Simulation summary

InGaN2 (P-4m2, No. 115), substitutional Co on the Ga site (Co(Ga)), under -2% of biaxial strain in the (001) plane, 1 in 8 | GGA-PBE | net spin magnetic moment per cell: 4.078 μB | highest spin moment of any atom: 2.628 μB